Computed values

LAK on r2SCAN geometries predicts that an O atom (bonded to 1 In, 1 Ga and 1 Zn at 1.80 to 2.10 Å) in a-InGaZnO₄ (cooling rate 270 K/ps) (defect-free, melt-quenched sample 8) (remark: such values missed their lab check; a learned potential made the glass) has a quadrupole coupling C_Q of ¹⁷O of 5.73 MHz.